Calculated properties

HSE06 run on rhombohedral Bi2Te4Zn (R-3m, rhombohedral), two-dimensional crystal, layer count 1 finished: calculated band-gap energy = 1.0 eV
optB88-vdW run on rhombohedral ordered CdSe0.5Te0.5 (11-20) (R3m, rhombohedral), slab thickness = 6.8 Å finished: calculated band-gap energy = 1.5 eV
HSE06@PBE run on monoclinic Mo2SSeTe6W2 (Pm, monoclinic) finished: calculated band-gap energy = 1.1 eV
r2SCAN run on monoclinic Al5As3Ga6InSb9 (Cm, monoclinic) finished: calculated band-gap energy = 0.6 eV
LDA run on tetragonal AsCaFe2P (I4mm, tetragonal) finished: calculated band-gap energy = 0.0 eV
SCAN run on brucite H2MgO2 finished: calculated band-gap energy = 5.4 eV
HSE06 run on zinc-blende Si0.5Ge0.5 (110) (F-43m, cubic), 11.9 Å slab, dangling bonds saturated with H finished: calculated band-gap energy = 1.7 eV; vs experiment: Si0.5Ge0.5 (alloy, amorphous): optical gap = 1.45 eV (film, hydrogenated a-Si,Ge:H, about 50 at.% Ge, glow discharge, Tauc plot)
HSE06 run on monoclinic Ge2SnTe3 (010) (Cm, monoclinic), slab thickness = 6.5 Å finished: calculated band-gap energy = 0.9 eV